Simulation summary

Q: What does r²SCAN+SOC give for the TaAu$_5$ (100) surface (#12) (thickness t = 6.0 Å)?
A: The density of states N(E) averaged over approximately E$_F$ ± 0.2 eV is 0.477 states/eV per atom.

Q: What does DFT-r2SCAN give for a neutral interstitial carbon atom (C$_{\mathrm{i}}$) in Ca$_2$RhPt$_3$ (#166) (24-atom host supercell)?
A: The density of states N(E) averaged over approximately E$_F$ ± 0.4 eV is 0.506 states/eV per atom.

Task: estimate the HSE03 result for the SrMgZn (101) surface (#129) (thickness t = 7.9 Å).
Answer: density of states N(E) averaged over approximately E$_F$ ± 0.2 eV 0.671 states/eV per atom

Q: What does DFT-HSE06 give for the CsCdInP$_2$ (100) surface (#12) (thickness t = 13.7 Å)?
A: The computed bandgap energy is 1.4 eV.